DFT results

Crystal & Symmetry & Case & Functional & Remark & Result \\
\hline
Ba2H3I & P-3m1 & (11-20) surface, 8.9 Å film & DFT-PBEsol & - & surface formation energy 0.41 J/m2 \\
cubic LiScPdSn & #216 & Pb substitutional on Sn, substituted fraction x = 1/8 & DFT (r2SCAN) & - & a-axis lattice constant 6.506 Å; mean distance between the dopant and its 8 nearest neighbours 2.852 Å; relative variation of the volume per atom 0.559 % \\
rhombohedral Mg$_{4}$AuZn$_{3}$ & #166 & - & DFT-PBEsol & - & V/N 17.2 Å³/atom \\
Ba2CdP2 & Cmc21 & - & DFT-PBEsol & - & compression modulus 43 GPa \\
rhombohedral Mg$_{2}$GaAl$_{3}$O$_{8}$ & #160 & neutral vacancy on the Mg sublattice (6-fold site), 56 atoms/cell & DFT-PBEsol & - & net μ$_{spin}$ per cell 2 μB; largest atomic spin magnetic moment 0.349 μB \\
tetragonal RbCaCl$_{3}$ (rubidium calcium chloride) & #127 & - & DFT (r2SCAN) & - & V/N 30.2 Å³/atom \\
CoNi4O8 & C2/m & - & DFT (r2SCAN) & doubtful: two programs disagree under PBEsol & density of states within about 0.4 eV of the Fermi energy 0.261 states/eV per atom; spin polarization ratio near the Fermi energy 55.27 % \\
orthorhombic Nb$_{5}$Si$_{3}$ (pentaniobium trisilicide) & #69 & Cr substitutional on Nb (4-fold site), substituted fraction x = 1/20 & DFT-PBEsol & - & energy of substitution 0.78 eV \\
tetragonal CsNaSb & #139 & (100) surface plane, film thickness 8.2 Å & DFT (r2SCAN) & - & mean nearest-neighbour distance 3.253 Å; film thickness (nucleus to nucleus) 7.016 Å; shortest nearest-neighbor distance 2.843 Å \\
triclinic ScSeS & #2 & (100) surface plane, film thickness 11.2 Å & hybrid DFT (HSE06) & - & computed direct gap E$_{g}$,dir 1.585 eV \\
orthorhombic Mg$_{2}$PdO$_{4}$ & #65 & S substitutional on O (4-fold site), 3.12% S-doped & DD-RSH-CAM & - & computed widest band gap in the vicinity of the Fermi level 4.152 eV; computed gap between the highest occupied and lowest unoccupied levels 4.152 eV \\
orthorhombic Cd$_{3}$ZnSTe$_{3}$ & #38 & - & Stillinger-Weber (force field) & - & compression modulus 50 GPa \\
Y2Pt6Al & - & (001) film, about 12 Å thick (on the ordered crystal's own axes), with Au for the outermost Pt & hybrid DFT (HSE06) & - & work function 4.59 eV \\
SnGeO3 & R-3 & - & rev-vdW-DF2 & - & energy at which optical absorption first reaches 10 per micrometre 2.941 eV; 589 nm reflectivity 16.98 %; refractive index at a wavelength of 589 nm 2.402; extinction coefficient at 589 nm 0.000; refractive index at a wavelength of 193 nm 2.121; extinction coefficient at 193 nm 0.897 \\
tetragonal Mg$_{3}$Pt$_{12}$Ge & #123 & neutral Pt-on-Mg antisite defect (site 1 of 2), 32 atoms/cell & DFT-PBEsol & - & density of states within about 0.4 eV of the Fermi energy 0.753 states/eV per atom \\
rhombohedral V$_{2}$Mo$_{2}$Al$_{3}$ & #166 & - & DFT (r2SCAN) & - & density of states within about 0.4 eV of the Fermi energy 0.587 states/eV per atom \\
monoclinic Cd$_{3}$Hg$_{2}$Se$_{2}$Te$_{3}$ & #8 & neutral vacancy on the Te sublattice (next to 4 Cd), 30-atom host supercell, chemical potentials taken from the elemental phases & optB88-vdW & doubtful: it includes the strain energy of another functional's geometry & defect formation enthalpy ΔH$_{f}$ 2.04 eV \\
tetragonal ZrW$_{4}$Mo$_{5}$ & #123 & (110) surface plane, film thickness 4.5 Å & hybrid DFT (HSE06) & doubtful: it includes the strain energy of another functional's geometry & surface formation energy 3.10 J/m2 \\
Co5Al6 & C2/m & Cd substituting for Al (12-fold site), 1 in 18 & SevenNet-0 (machine-learned potential) & - & energy of substitution 1.96 eV \\
hexagonal Fe$_{6}$SiGe$_{2}$ & #189 & (10$\bar{1}$0) surface plane, film thickness 11.2 Å & PBEsol+DMFT & - & largest long-lived d-shell local moment in the paramagnetic state 2.220 μB; largest instantaneous d-electron local moment 2.544 μB \\
monoclinic Ti$_{8}$Ir$_{2}$Ga & #12 & - & DFT-PBEsol & - & V/N 15.4 Å³/atom \\
tetragonal LaIr$_{2}$Ge & #141 & - & optPBE-vdW & - & density of states within about 0.4 eV of the Fermi energy 0.420 states/eV per atom \\
monoclinic In$_{5}$GaP$_{2}$Sb$_{4}$ & #8 & neutral vacancy on the In sublattice (site 1 of 5), 24-atom host supercell, chemical potentials taken from the elemental phases & DFT-PBEsol & doubtful: it relaxed to a cell whose proportions differ from the given one's by over 8% & defect formation enthalpy ΔH$_{f}$ 2.17 eV \\
monoclinic Ti$_{3}$Te$_{2}$Se$_{2}$ & #6 & - & revTPSS & - & density of states within about 0.4 eV of the Fermi energy 0.653 states/eV per atom \\